DFT results

Formula & Space group & System & Functional & Isomer shift at Sn nuclei (CaSnO$_{3}$ or SnO$_{2}$ standard) [mm/s] & QS(Sn) [mm/s] & V$_{zz}$ at the Sn nucleus [×10²¹ V/m²] & η$_{Q}$(Sn) \\
\hline
SnGa$_{2}$Au$_{5}$La & P4/mmm & Mössbauer signal from 119Sn nuclei & DFT (r2SCAN) & 2.43 & 0.24 & -2.87 & 0.00 \\
SnSr$_{2}$GeN & P2$_{1}$/m & Mössbauer signal from 119Sn nuclei & r²SCAN+rVV10 & 2.08 & 1.48 & -17.6 & 0.34 \\